Relaxed structures from a DFT study of C on B's site next to Mg on B's site in BN (F-43m)

They can include metastable forms and reference structures, such as a clean host or a free molecule. Learned potentials proposed many of the starting structures, and made any amorphous part.

A periodic cell (B126CMgN128, charge +1, net moment 1 μB), relaxed in HSE06:
256
Lattice="-7.1926 7.1926 7.1926 7.1926 -7.1926 7.1926 7.1926 7.1926 -7.1926" pbc="T T T"
B 5.396 7.193 -5.393
N 6.295 6.292 -4.497
N 4.506 8.091 -4.486
B 5.397 5.391 -3.604
B 3.601 7.192 -3.596
B 3.594 10.786 -3.596
N 4.49 2.695 -2.696
N 6.309 4.477 -2.697
N 4.499 6.289 -2.697
N 8.094 6.29 -2.7
N 2.698 8.091 -2.698
B 3.588 1.797 -1.796
Mg 7.16 1.839 -1.766
B 10.798 1.818 -1.797
B 5.348 3.632 -1.806
B 9.049 3.613 -1.833
B 3.579 5.41 -1.807
B 7.196 5.392 -1.802
B 5.397 7.192 -1.801
B 3.597 8.991 -1.802
N 4.487 0.9 -0.896
N 2.693 2.7 -0.895
N 9.898 2.695 -0.903
N 0.899 4.5 -0.896
N 4.462 4.527 -0.885
N 8.091 4.477 -0.915
N 2.691 6.301 -0.899
N 6.294 6.289 -0.9
N 0.899 8.095 -0.9
N 4.497 8.09 -0.902
N 2.697 9.889 -0.901
N 8.223 0.769 -0.75
N 6.087 2.891 -0.693
B 10.799 -0.005 0.007
B 1.793 1.799 0.003
B 5.345 1.786 0.049
B 9.025 1.761 0.034
B 0 3.596 0
B 3.571 3.605 0.011
B 7.2 3.632 0.046
B 1.794 5.402 0.001
B 5.387 5.413 0.007
B 0.002 7.197 0
B 3.597 7.195 -0.008
B 1.799 8.993 -0.009
N 0.897 -0.891 0.889
N 4.494 -0.9 0.9
N 8.095 -0.933 0.935
N 11.694 -0.902 0.9
N 2.692 0.899 0.902
N 6.29 0.9 0.907
N 9.925 0.895 0.935
N 0.897 2.698 0.901
N 4.456 2.712 0.938
N 8.09 2.695 0.904
N 2.687 4.503 0.906
N 6.28 4.527 0.932
N 9.89 4.492 0.896
N 0.901 6.306 0.907
N 4.492 6.301 0.902
N 8.092 6.289 0.895
N -0.89 8.094 0.905
N 2.702 8.092 0.893
N 0.901 9.895 0.892
B 3.598 -1.796 1.796
B 7.195 -1.814 1.813
B 1.794 0.003 1.796
B 5.391 -0.005 1.804
B 8.999 -0.01 1.812
B -0.003 1.799 1.799
B 3.575 1.791 1.819
B 7.19 1.797 1.806
B 10.805 1.795 1.813
B -1.796 3.595 1.797
B 1.79 3.596 1.805
B 5.383 3.605 1.823
B 8.995 3.596 1.803
B -0.002 5.386 1.79
B 3.594 5.397 1.8
B 7.201 5.41 1.815
B 1.816 7.195 1.793
B 5.402 7.195 1.797
B -0.001 9.011 1.789
B 3.618 8.976 1.776
B 1.791 10.803 1.774
B -0.001 12.603 1.779
N 8.091 -2.707 2.707
N 2.701 -0.893 2.693
N 6.292 -0.902 2.701
N 9.895 -0.905 2.705
N 0.897 0.898 2.698
N 4.492 0.899 2.702
N 8.092 0.898 2.699
N -0.898 2.697 2.698
N 2.687 2.699 2.707
N 6.289 2.7 2.701
N 9.891 2.696 2.7
N 0.897 4.497 2.7
N 4.488 4.503 2.707
N 8.09 4.496 2.699
N -0.895 6.276 2.67
N 2.696 6.299 2.698
N 6.293 6.301 2.703
N 0.938 8.137 2.722
N 4.501 8.092 2.692
N -0.896 9.887 2.688
N 2.708 9.86 2.686
N -2.695 11.684 2.697
N 0.904 11.717 2.66
B 0.035 10.806 3.538
B 3.62 -3.582 3.603
B 7.195 -3.599 3.601
B 1.808 -1.784 3.586
B 5.399 -1.795 3.6
B 8.989 -1.801 3.598
B -0.001 0 3.596
B 3.598 0.003 3.6
B 7.192 0 3.598
B -1.794 1.797 3.6
B 1.791 1.796 3.603
B 5.391 1.799 3.601
B 8.991 1.798 3.596
B -0.003 3.595 3.599
B 3.589 3.596 3.604
B 7.191 3.599 3.599
B -1.806 5.384 3.592
B 1.793 5.394 3.601
B 5.393 5.402 3.6
B 8.989 5.392 3.597
B -0.033 7.17 3.597
B 3.601 7.195 3.578
B -1.832 8.954 3.561
C 1.834 9.029 3.56
N 1.076 9.98 4.318
N -1.048 7.961 4.363
N 4.502 -4.49 4.493
N 8.092 -4.496 4.498
N 2.734 -2.668 4.49
N 6.296 -2.696 4.497
N 9.887 -2.697 4.496
N 4.505 -0.891 4.497
N 8.091 -0.898 4.496
N -0.897 0.897 4.497
N 2.696 0.898 4.497
N 6.294 0.902 4.496
N -2.697 2.696 4.496
N 0.896 2.697 4.498
N 4.493 2.698 4.497
N 8.088 2.697 4.495
N -0.902 4.494 4.495
N 2.694 4.497 4.497
N 6.29 4.5 4.495
N 9.88 4.486 4.495
N -2.733 6.26 4.492
N 0.893 6.298 4.501
N 4.487 6.306 4.493
N 2.672 8.137 4.456
B 7.194 -5.392 5.395
B 5.403 -3.591 5.398
B 8.987 -3.594 5.396
B 3.615 -1.782 5.395
B 7.194 -1.795 5.396
B 1.798 0 5.395
B 5.399 0.006 5.396
B 8.987 0.005 5.39
B -0.001 1.797 5.395
B 3.595 1.799 5.397
B 7.191 1.8 5.392
B -1.8 3.595 5.394
B 1.795 3.595 5.397
B 5.394 3.596 5.394
B 8.986 3.594 5.391
B -3.611 5.379 5.392
B -0.005 5.391 5.399
B 3.604 5.386 5.396
B 7.191 5.398 5.393
B -5.396 7.193 5.395
B -1.83 7.158 5.365
B 1.797 7.17 5.427
B 5.394 7.197 5.392
N 8.091 -6.291 6.292
N 6.295 -4.495 6.293
N 4.501 -2.695 6.294
N 2.698 -0.9 6.291
N 6.297 -0.895 6.296
N 0.897 0.897 6.291
N 4.497 0.9 6.295
N -0.899 2.696 6.293
N 2.696 2.697 6.293
N 6.294 2.698 6.292
N -2.7 4.491 6.294
N 0.899 4.494 6.296
N 4.5 4.492 6.29
N 8.089 4.497 6.291
N -4.499 6.291 6.294
N -0.899 6.29 6.293
N 2.725 6.276 6.289
N 6.29 6.297 6.29
N 4.489 8.094 6.284
B 7.191 -7.187 7.187
B 5.394 -5.391 7.192
B 3.603 -3.596 7.195
B 1.806 -1.802 7.19
B 5.398 -1.798 7.192
B 0.002 -0.001 7.19
B 3.595 0.001 7.19
B -1.794 1.796 7.188
B 1.794 1.797 7.188
B 5.395 1.801 7.192
B -3.594 3.594 7.187
B 0 3.595 7.194
B 3.597 3.595 7.19
B 7.189 3.602 7.184
B -5.399 5.397 7.188
B -1.798 5.392 7.192
B 1.802 5.384 7.2
B 5.395 5.395 7.189
B -3.603 7.187 7.196
B 0.029 7.158 7.224
N 6.291 -6.293 8.089
N 4.499 -4.496 8.092
N 6.296 -2.701 8.087
N 4.494 -0.902 8.085
N -0.897 0.897 8.09
N 2.687 0.898 8.081
N -2.695 2.694 8.089
N 0.898 2.696 8.091
N 4.494 2.697 8.088
N -4.492 4.492 8.09
N -0.9 4.491 8.094
N 2.702 4.49 8.094
N 6.293 4.498 8.086
B 3.596 -1.8 8.988
B 1.797 -0.001 8.986
B 5.387 -0.005 8.981
B 0.003 1.798 8.989
B 3.581 1.795 8.975
B -1.793 3.594 8.988
B 1.797 3.593 8.992
B 5.392 3.597 8.983
B 3.598 5.392 8.991
N 4.493 -2.702 9.885
N 2.689 -0.905 9.884
N 0.899 0.899 9.889
N 4.459 0.895 9.854
N -0.897 2.696 9.89
N 2.694 2.696 9.888
N -2.696 4.492 9.886
B 0.004 0.005 10.792
B 3.582 -0.01 10.78
B -1.789 1.8 10.787
B 1.798 1.798 10.789
B 3.591 3.596 10.784
N 0.898 -0.898 11.688
N -0.899 0.902 11.688
N 2.695 0.898 11.688

A periodic cell (B126CMgN128), relaxed in HSE06:
256
Lattice="-7.1926 7.1926 7.1926 7.1926 -7.1926 7.1926 7.1926 7.1926 -7.1926" pbc="T T T"
B 7.193 5.411 -5.412
B 5.398 7.192 -5.391
N 6.297 6.293 -4.497
N 4.507 8.09 -4.485
B 3.598 3.591 -3.592
B 5.402 5.386 -3.595
B 3.603 7.189 -3.592
N 4.491 2.693 -2.694
N 2.695 4.495 -2.694
N 6.31 4.481 -2.697
N 4.5 6.29 -2.695
N 2.699 8.091 -2.696
N 4.495 9.888 -2.697
B 3.596 1.797 -1.797
Mg 7.174 1.808 -1.78
B 10.794 1.819 -1.796
B 1.799 3.597 -1.795
B 5.362 3.621 -1.759
B 9.039 3.615 -1.83
B 3.583 5.407 -1.794
B 7.197 5.387 -1.803
B 5.398 7.188 -1.799
B 3.598 8.989 -1.801
N 4.489 0.902 -0.9
N 2.693 2.7 -0.895
N 9.897 2.695 -0.903
N 0.899 4.5 -0.896
N 4.457 4.533 -0.893
N 8.091 4.481 -0.916
N 2.687 6.305 -0.899
N 6.294 6.29 -0.9
N 0.898 8.096 -0.899
N 4.497 8.09 -0.901
N 2.697 9.889 -0.901
N 8.236 0.755 -0.751
N 6.135 2.852 -0.741
B 3.597 0.004 -0.003
B 7.223 -0.028 0.032
B 10.798 -0.006 0.009
B 1.798 1.801 0.001
B 5.361 1.834 0.033
B 9.016 1.761 0.034
B 0.001 3.595 -0.001
B 3.582 3.606 0.011
B 7.153 3.621 0.032
B 1.796 5.402 0.003
B 5.386 5.405 0.008
B 8.989 5.386 -0.008
B 0.001 7.197 0.001
B 3.597 7.193 -0.006
B 7.193 7.188 -0.004
B 1.799 8.993 -0.008
N 0.898 -0.89 0.889
N 4.496 -0.898 0.898
N 8.097 -0.936 0.937
N 11.696 -0.903 0.902
N 2.693 0.902 0.901
N 6.294 0.902 0.905
N 9.927 0.893 0.937
N 0.897 2.698 0.9
N 4.454 2.705 0.94
N 8.088 2.693 0.903
N 2.686 4.504 0.907
N 6.287 4.533 0.937
N 9.887 4.49 0.894
N 0.899 6.306 0.907
N 4.49 6.303 0.904
N 8.089 6.29 0.894
N -0.891 8.093 0.905
N 2.701 8.094 0.894
N 0.901 9.896 0.893
B 3.6 -1.792 1.794
B 7.197 -1.813 1.814
B 10.794 -1.803 1.803
B 1.798 0.007 1.793
B 5.397 0.004 1.797
B 9 -0.011 1.813
B -0.001 1.799 1.798
B 3.58 1.804 1.814
B 7.191 1.797 1.799
B 10.803 1.793 1.814
B 1.792 3.598 1.804
B 5.383 3.606 1.812
B 8.986 3.591 1.796
B -0.003 5.384 1.789
B 3.594 5.397 1.8
B 7.188 5.407 1.811
B 1.814 7.196 1.795
B 5.4 7.193 1.797
B -0.002 9.012 1.793
B 3.617 8.977 1.777
B 1.791 10.805 1.775
N 8.092 -2.708 2.708
N 2.703 -0.891 2.691
N 6.294 -0.902 2.701
N 9.897 -0.907 2.708
N 0.897 0.9 2.697
N 4.493 0.902 2.701
N 8.094 0.896 2.701
N -0.899 2.697 2.698
N 2.684 2.699 2.71
N 6.289 2.7 2.701
N 9.891 2.695 2.699
N 0.896 4.496 2.699
N 4.487 4.504 2.708
N 8.088 4.495 2.699
N -0.895 6.268 2.663
N 2.695 6.301 2.699
N 6.293 6.305 2.707
N 0.938 8.137 2.72
N 4.5 8.094 2.693
N -0.896 9.887 2.69
N 2.71 9.862 2.684
N -2.693 11.683 2.7
N 0.905 11.719 2.661
B 0.031 10.807 3.547
B 3.619 -3.58 3.603
B 7.197 -3.6 3.601
B 1.808 -1.782 3.586
B 5.4 -1.793 3.598
B 8.993 -1.803 3.602
B 0.002 0 3.595
B 3.601 0.007 3.596
B 7.194 0 3.597
B -1.794 1.796 3.6
B 1.792 1.8 3.602
B 5.393 1.801 3.596
B 8.991 1.796 3.596
B -0.003 3.596 3.598
B 3.59 3.598 3.602
B 7.189 3.597 3.595
B 10.784 3.592 3.595
B -1.809 5.384 3.59
B 1.792 5.395 3.602
B 5.391 5.402 3.598
B 8.985 5.389 3.594
B -0.041 7.165 3.594
B 3.599 7.196 3.58
B -1.833 8.953 3.57
C 1.834 9.032 3.56
N 1.08 9.98 4.314
N -1.047 7.947 4.351
N 4.501 -4.489 4.493
N 8.092 -4.497 4.498
N 2.733 -2.667 4.489
N 6.296 -2.696 4.498
N 0.903 -0.899 4.491
N 4.505 -0.89 4.496
N 8.092 -0.898 4.497
N -0.896 0.898 4.497
N 2.697 0.9 4.497
N 6.295 0.902 4.496
N 0.895 2.697 4.499
N 4.494 2.698 4.497
N 8.088 2.696 4.495
N -0.903 4.493 4.495
N 2.695 4.496 4.498
N 6.29 4.5 4.495
N 9.879 4.485 4.494
N -2.735 6.257 4.49
N 0.893 6.294 4.501
N 4.487 6.306 4.495
N 8.089 6.294 4.495
N 2.674 8.137 4.456
B 7.195 -5.393 5.395
B 5.402 -3.59 5.398
B 3.613 -1.782 5.393
B 7.195 -1.795 5.397
B 1.799 0 5.392
B 5.4 0.006 5.395
B 8.988 0.004 5.394
B -0.001 1.797 5.395
B 3.596 1.799 5.395
B 7.192 1.8 5.392
B -1.8 3.595 5.394
B 1.796 3.596 5.397
B 5.395 3.595 5.393
B 8.985 3.593 5.39
B -3.612 5.38 5.39
B -0.006 5.393 5.4
B 3.605 5.384 5.397
B 7.19 5.398 5.391
B -1.83 7.165 5.364
B 1.8 7.165 5.435
B 5.393 7.197 5.393
N 8.09 -6.291 6.292
N 6.294 -4.495 6.292
N 4.5 -2.695 6.293
N 2.698 -0.899 6.29
N 6.297 -0.895 6.296
N 0.897 0.898 6.29
N 4.498 0.9 6.295
N -0.9 2.696 6.294
N 2.696 2.697 6.293
N 6.294 2.698 6.292
N -2.7 4.491 6.294
N 0.899 4.493 6.297
N 4.502 4.49 6.291
N 8.089 4.497 6.291
N -4.499 6.291 6.293
N -0.899 6.289 6.293
N 2.731 6.268 6.289
N 6.29 6.297 6.29
N 4.489 8.093 6.285
B 7.192 -7.186 7.187
B 5.393 -5.392 7.192
B 3.598 -3.597 7.194
B 5.396 -1.799 7.191
B 3.593 -0.001 7.189
B -1.794 1.795 7.188
B 1.794 1.796 7.188
B 5.395 1.801 7.193
B -3.594 3.596 7.186
B 0 3.595 7.194
B 3.598 3.593 7.192
B 7.189 3.602 7.185
B -5.397 5.4 7.187
B -1.797 5.396 7.191
B 1.804 5.384 7.203
B 5.396 5.394 7.19
N 6.292 -6.292 8.089
N 4.498 -4.497 8.092
N 6.296 -2.703 8.084
N 4.492 -0.903 8.084
N -0.898 0.898 8.09
N 2.686 0.898 8.08
N -2.695 2.695 8.089
N 0.898 2.696 8.091
N 4.495 2.696 8.088
N -4.491 4.493 8.089
N -0.899 4.491 8.094
N 2.703 4.488 8.096
N 6.294 4.498 8.087
B 5.395 -3.599 8.988
B 3.591 -1.803 8.986
B 1.793 -0.004 8.984
B 5.385 -0.006 8.981
B 0.002 1.797 8.989
B 3.58 1.793 8.976
B -1.792 3.596 8.988
B 1.799 3.592 8.995
B 5.393 3.596 8.988
N 4.491 -2.704 9.884
N 2.686 -0.907 9.882
N 0.898 0.898 9.888
N 4.458 0.893 9.853
N -0.898 2.696 9.89
N 2.695 2.695 9.889
N -2.695 4.493 9.885
B 0 0.004 10.792
B 3.581 -0.011 10.779
B -1.791 1.801 10.788
B 1.798 1.796 10.789
N -0.899 0.904 11.689
N 2.693 0.896 11.686
B 1.797 0 12.586

A periodic cell (B126CMgN128, charge -2), relaxed in r2SCAN:
256
Lattice="-7.2192 7.2192 7.2192 7.2192 -7.2192 7.2192 7.2192 7.2192 -7.2192" pbc="T T T"
B 7.216 5.421 -5.41
B 5.422 7.213 -5.405
N 8.171 4.589 -4.509
N 6.322 6.315 -4.507
N 4.526 8.117 -4.499
B 5.405 5.398 -3.618
B 3.62 7.212 -3.597
C 7.622 4.051 -3.259
N 8.32 2.908 -2.818
N 6.262 4.497 -2.729
N 4.513 6.314 -2.702
N 2.707 8.123 -2.705
B 7.506 5.141 -2.112
B 1.807 3.611 -1.806
B 5.377 3.621 -1.781
B 9.141 3.622 -1.784
B 3.601 5.428 -1.8
B 1.802 7.226 -1.801
B 5.431 7.203 -1.77
B 3.606 9.028 -1.797
N 0.903 0.902 -0.903
N 2.703 2.712 -0.903
N 9.976 2.691 -0.886
N 8.173 4.484 -0.895
N 4.476 4.553 -0.903
N 2.695 6.331 -0.9
N 4.493 8.142 -0.899
N 2.7 9.934 -0.9
N 0.902 11.734 -0.902
N 8.259 0.779 -0.773
N 6.177 2.856 -0.768
N 6.257 6.385 -0.838
B 0.004 0 0.001
B 7.256 -0.014 0.014
B 1.809 1.812 -0.005
B 5.395 1.849 0.014
B 9.053 1.767 0.026
B 3.602 3.63 0.003
B 7.188 3.644 0.013
B 1.801 5.425 0.002
B 9.015 5.415 -0.009
B 5.42 5.464 -0.009
B 3.601 7.233 0.008
B 7.182 7.207 -0.016
B 1.794 9.033 0.01
B -0.001 10.829 0.012
N 0.908 -0.897 0.904
N 8.131 -0.933 0.932
N 11.744 -0.913 0.912
N -0.897 0.9 0.905
N 2.711 0.913 0.896
N 6.325 0.912 0.9
N 9.966 0.892 0.939
N 0.904 2.71 0.9
N 4.479 2.722 0.932
N 8.124 2.703 0.904
N 2.697 4.524 0.908
N 9.928 4.504 0.899
N 6.313 4.554 0.932
N 0.898 6.318 0.9
N 4.486 6.335 0.925
N 8.113 6.317 0.898
N 2.698 8.133 0.906
N 0.895 9.935 0.908
N -0.895 11.723 0.913
B 3.634 -1.788 1.788
B 1.819 0.016 1.795
B 5.429 0.014 1.793
B 9.038 -0.012 1.818
B 0.005 1.807 1.804
B 3.605 1.823 1.811
B 7.224 1.81 1.798
B 10.846 1.794 1.821
B -1.801 3.602 1.804
B 1.803 3.618 1.807
B 5.409 3.632 1.808
B 9.02 3.603 1.798
B -0.007 5.403 1.79
B 3.6 5.433 1.813
B 7.211 5.429 1.807
B 1.789 7.234 1.813
B 5.406 7.232 1.809
B -0.053 9.031 1.82
B 3.618 9.036 1.793
B -1.794 10.772 1.826
B 1.805 10.831 1.801
N -0.998 9.819 2.625
N 4.534 -2.694 2.694
N 8.123 -2.716 2.714
N 2.763 -0.863 2.682
N 6.326 -0.897 2.704
N 9.934 -0.911 2.717
N 0.909 0.911 2.7
N 4.527 0.92 2.703
N 8.128 0.902 2.709
N -0.898 2.705 2.709
N 2.702 2.715 2.713
N 6.319 2.717 2.707
N 9.929 2.702 2.709
N 0.9 4.512 2.707
N 4.506 4.525 2.716
N 8.118 4.51 2.707
N -0.913 6.273 2.663
N 2.695 6.328 2.718
N 6.314 6.33 2.716
N 0.887 8.131 2.706
N 4.509 8.133 2.713
N 2.741 9.942 2.673
B -1.833 8.98 3.532
B 3.641 -3.589 3.601
B 7.223 -3.612 3.612
B 5.429 -1.793 3.604
B 9.028 -1.81 3.614
B 1.893 -1.729 3.586
B 0.01 0.008 3.615
B 3.638 0.027 3.602
B 7.226 0.005 3.608
B -1.797 1.797 3.621
B 1.806 1.813 3.61
B 5.424 1.818 3.605
B 9.026 1.803 3.61
B 0 3.611 3.609
B 3.609 3.619 3.612
B 7.219 3.613 3.606
B 10.825 3.602 3.608
B -1.818 5.4 3.595
B 1.798 5.424 3.616
B 5.412 5.424 3.612
B 9.014 5.405 3.603
B -0.047 7.194 3.578
B 3.599 7.234 3.616
B 1.813 9.077 3.567
B -3.606 10.817 3.61
N -1.066 7.959 4.348
N 4.525 -4.509 4.51
N 2.797 -2.655 4.51
N 6.323 -2.705 4.51
N 9.92 -2.708 4.513
N 0.962 -0.854 4.47
N 4.539 -0.88 4.507
N 8.123 -0.9 4.512
N -0.896 0.903 4.516
N 2.719 0.916 4.506
N 6.325 0.911 4.51
N -2.708 2.707 4.513
N 0.901 2.711 4.51
N 4.517 2.714 4.511
N 8.12 2.707 4.512
N -0.906 4.509 4.508
N 2.709 4.514 4.514
N 6.318 4.515 4.513
N 9.914 4.499 4.51
N -2.753 6.272 4.5
N 0.897 6.314 4.515
N 4.512 6.322 4.516
N 8.119 6.315 4.511
N 2.702 8.141 4.517
N -2.725 9.912 4.507
Mg -0.016 9.044 5.348
B 5.422 -3.609 5.413
B 3.646 -1.78 5.41
B 7.222 -1.804 5.412
B 1.805 0.014 5.412
B 5.425 0.009 5.409
B -0.001 1.801 5.413
B 3.611 1.81 5.409
B 7.221 1.809 5.417
B -1.805 3.609 5.413
B 1.804 3.61 5.412
B 5.421 3.609 5.418
B 9.018 3.608 5.415
B -3.625 5.4 5.405
B 0 5.419 5.411
B 3.623 5.404 5.422
B 7.22 5.414 5.416
B -1.834 7.193 5.363
B 1.824 7.202 5.449
B 5.419 7.216 5.418
B -3.609 9.023 5.402
B 3.623 9.019 5.417
N 6.322 -4.516 6.315
N 4.528 -2.707 6.317
N 8.121 -2.705 6.315
N 2.711 -0.897 6.308
N 6.321 -0.907 6.307
N 0.896 0.907 6.31
N 4.51 0.901 6.305
N 8.118 0.908 6.317
N -0.902 2.709 6.314
N 2.7 2.707 6.306
N 6.318 2.707 6.317
N -2.709 4.512 6.314
N 0.905 4.51 6.316
N 4.523 4.503 6.318
N -4.514 6.317 6.314
N -0.898 6.315 6.307
N 2.743 6.285 6.323
N 6.321 6.313 6.321
N -2.711 8.127 6.306
N 4.524 8.113 6.32
B 5.421 -5.42 7.221
B 3.626 -3.616 7.228
B 7.221 -3.612 7.214
B 5.417 -1.811 7.212
B 3.6 -0.004 7.207
B 7.211 -0.003 7.214
B -1.807 1.809 7.219
B 1.792 1.798 7.208
B 5.406 1.796 7.216
B -3.609 3.615 7.217
B 0.002 3.609 7.215
B 3.608 3.596 7.215
B -5.413 5.42 7.217
B -1.794 5.423 7.206
B 1.815 5.402 7.227
B 5.424 5.4 7.232
B -3.6 7.23 7.205
B 3.626 7.204 7.231
N 4.526 -4.519 8.129
N 6.32 -2.72 8.11
N 4.5 -0.919 8.102
N -0.908 0.925 8.139
N 2.685 0.895 8.1
N 6.305 0.872 8.09
N -2.701 2.717 8.115
N 0.9 2.707 8.119
N 4.484 2.695 8.093
N -4.51 4.526 8.121
N -0.896 4.513 8.117
N 2.71 4.501 8.123
N -2.692 6.326 8.107
B 3.6 -1.816 9.014
B 1.788 -0.009 9.008
B 5.392 -0.018 8.998
B -0.006 1.808 9.024
B 3.587 1.786 8.999
B -1.795 3.616 9.016
B 1.806 3.601 9.025
B 0.011 5.405 9.031
B 3.617 5.396 9.03
N 4.505 -2.721 9.918
N 2.685 -0.921 9.914
N 0.898 0.901 9.924
N 4.44 0.861 9.876
N -0.9 2.713 9.929
N 2.699 2.699 9.92
N 4.505 4.499 9.922
B -0.002 0.003 10.828
B 3.584 -0.021 10.805
B -1.802 1.809 10.829
B 1.804 1.799 10.823
N -0.9 0.903 11.734
N 2.696 0.893 11.725
N 0.902 2.704 11.732
B 1.805 -0.001 12.628
B 0.003 1.803 12.632
